Calculated properties

1. HfZrAl (Amm2), 1 + 1 superlattice: LDA+SOC density of states within about 0.4 eV of the Fermi level 0.895 states/eV per atom
2. tetragonal Co6TiTa (I4mm, No. 107), 1 + 1 superlattice: MGGAC (remark: doubtful) density of states within about 0.4 eV of the Fermi level 0.638 states/eV per atom, spin polarisation near the Fermi level -62.90 %, largest spin moment on one atom 1.579 μB
3. trigonal VSeS (P-3m1, No. 164), 4 + 4 superlattice: r²SCAN+D3(BJ) density of states within about 0.4 eV of the Fermi level 0.578 states/eV per atom, spin polarisation near the Fermi level 77.15 %, largest spin moment on one atom 1.201 μB
4. monoclinic PdCoB2 (P2_1/c, No. 14), 2 + 2 superlattice: AM05 density of states within about 0.4 eV of the Fermi level 0.468 states/eV per atom
5. monoclinic NbTaB3 (C2/m, No. 12), 2 + 2 superlattice: r²SCAN-L density of states within about 0.4 eV of the Fermi level 0.279 states/eV per atom
6. trigonal MnAsTe2 (P-3m1, No. 164), 3 + 3 superlattice: r²SCAN density of states within about 0.4 eV of the Fermi level 0.417 states/eV per atom, spin polarisation near the Fermi level -1.75 %, largest spin moment on one atom 4.308 μB
7. hexagonal Sn2AuCuU2 (P-6m2, No. 187), 1 + 1 superlattice: HSE density of states within about 0.4 eV of the Fermi level 0.489 states/eV per atom, spin polarisation near the Fermi level 21.08 %, largest spin moment on one atom 2.227 μB
8. Hf2ZrGeN4O2 (P4mm), 2 + 2 superlattice: GGA-PBEsol density of states within about 0.4 eV of the Fermi level 0.060 states/eV per atom
9. orthorhombic RuFeV2 (Pmma, No. 51), 2 + 2 superlattice: r²SCAN density of states within about 0.4 eV of the Fermi level 0.960 states/eV per atom, spin polarisation near the Fermi level 22.81 %, largest spin moment on one atom 2.000 μB
10. triclinic Ga3Al3N3P2As (P1, No. 1), 2 + 2 superlattice: WC density of states within about 0.4 eV of the Fermi level 0.037 states/eV per atom
11. tetragonal AuTi3 (P4/mmm, No. 123): MGGAC density of states within about 0.4 eV of the Fermi level 0.907 states/eV per atom
12. monoclinic SnAg2AsP (P2/m, No. 10), 1 + 1 superlattice: GGA-PBEsol (remark: doubtful: the k-mesh, or the interpolation on it, may be too coarse) density of states within about 0.4 eV of the Fermi level 0.399 states/eV per atom
13. orthorhombic GaHg3Ba4 (Pmm2, No. 25): HSE03 density of states within about 0.4 eV of the Fermi level 0.827 states/eV per atom
14. Mn2AlGa (P4/mmm): GGA-PBEsol density of states within about 0.4 eV of the Fermi level 0.567 states/eV per atom, spin polarisation near the Fermi level -35.33 %, largest spin moment on one atom 2.344 μB, magnetocrystalline anisotropy (positive for an easy axis) 0.153 meV/atom, magnetocrystalline anisotropy per volume (positive for an easy axis) 1.929 MJ/m³, orbital moment of the most magnetic element 0.025 μB
15. Pt2AgIn (P4/mmm): r²SCAN density of states within about 0.4 eV of the Fermi level 0.262 states/eV per atom
16. D022 niobium trialuminide (I4/mmm, No. 139): GGA-PBEsol density of states within about 0.4 eV of the Fermi level 0.180 states/eV per atom
17. orthorhombic AlTiZrHfN (Amm2, No. 38), 1 + 1 superlattice: vdW-DF3-opt2 density of states within about 0.4 eV of the Fermi level 0.584 states/eV per atom
18. tetragonal PdNbTa (P4/mbm, No. 127), 1 + 1 superlattice: TM density of states within about 0.4 eV of the Fermi level 0.931 states/eV per atom
19. monoclinic V4CrZrC2 (C2/m, No. 12), 2 + 2 superlattice: r²SCAN density of states within about 0.4 eV of the Fermi level 0.631 states/eV per atom
20. L12 Pt3Ga (Pm-3m): WC density of states within about 0.4 eV of the Fermi level 0.592 states/eV per atom
21. TiZnMg2 (P4/mmm): DFT-LDA density of states within about 0.4 eV of the Fermi level 0.851 states/eV per atom
22. cubic Ni3Mo (Pm-3m, No. 221): HSE density of states within about 0.4 eV of the Fermi level 0.568 states/eV per atom, spin polarisation near the Fermi level 68.83 %, largest spin moment on one atom 1.240 μB
23. orthorhombic Sc2SiSe (Cmcm, No. 63): GGA-PBEsol density of states within about 0.4 eV of the Fermi level 0.491 states/eV per atom
24. LuScSe2 (P-6m2), 2 + 2 superlattice: optB88-vdW density of states within about 0.4 eV of the Fermi level 0.467 states/eV per atom